Computed values

At the HSE06 on r2SCAN+rVV10 geometries level, a free-standing (101) slab of polar orthorhombic (Pca21) ZrO2 with 8 cation layers (polar axis c, with 1 × (O²⁻ added on the positive face and O²⁻ taken off on the negative face) per 37 Å² cell) (remark: not checked against measurements; includes the effect of the field from its faces' net charge) shows a surface excess energy per unit area relative to the parent crystal, averaged over both sides of 1.701 J/m^2, an excess energy over the monoclinic bulk crystal (space group P21/c) of 554.8 meV per cation and an energy of the modified slab minus that of the bare slab, per pair of charges added to the faces of -0.356 eV.
According to r2SCAN+rVV10, a free-standing (010) slab of polar orthorhombic (Pca21) HfO2 with 2 cation layers (clean slab with relaxed in-plane lattice vectors, areas from the initial (as-cut) cell, polar axis along [001]) (remark: not checked against measurements; the film left that phase as it relaxed, and what it became depends on the search) has a surface excess energy per unit area relative to the parent crystal, averaged over both sides of 2.079 J/m^2, an excess energy over the monoclinic bulk crystal (space group P21/c) of 1752.9 meV per cation and an absolute vacuum-level difference between the two surfaces of 0.01 eV.
At the PBEsol on r2SCAN+rVV10 geometries level, a free-standing (001) slab of polar orthorhombic (Pca21) Hf0.5Zr0.5O2 with 6 cation layers (each surface takes up 1 H2O per 26 Å² cell, polar direction c, Hf and Zr ordered in alternate layers, face polarities refer to the film as cut) (remark: not checked against measurements; the film left that phase as it relaxed, and what it became depends on the search) shows a surface excess energy per unit area relative to the parent crystal and gaseous H2O at 0 K, averaged over both sides of 0.488 J/m^2 and an E − E_ref (ref.: bulk monoclinic P21/c with isolated H2O at 0 K) of 190.1 meV per cation.